Au$_3$TaSe$_2$Te$_2$ (Cmm2) by DFT-LDA -> harmonic average of the effective mass of holes over crystal directions 0.277 m_0
YInSi$_2$O$_7$ (C2) by DFT (PBEsol) -> harmonic average of the effective mass of holes over crystal directions 2.355 m_0, arithmetic mean of the Voigt and Reuss shear moduli 58.85 GPa, Hill Young's modulus E$_H$ 155.7 GPa, maximum zone-centre phonon frequency ω$_{max}$ of the modelled cell 1064 cm-1, mixing energy relative to In$_2$Si$_2$O$_7$ and Y$_2$Si$_2$O$_7$ in the C2/m structure 5.561 meV atom⁻¹, ν$_{VRH}$ 0.323
RbK₂Nb₃O₉ (P3m1) by DFT (r2SCAN) (remark: doubtful) -> harmonic average of the effective mass of holes over crystal directions 1.706 m_0
CdZn5SSe5 (Pm) by r2SCAN+D4 -> harmonic average of the effective mass of holes over crystal directions 0.325 m_0